Simulation summary

Q: What does DFT-r2SCAN give for the (101) surface of chalcopyrite LiInTe2 (I-42d)?
A: The surface energy is 0.35 J/m².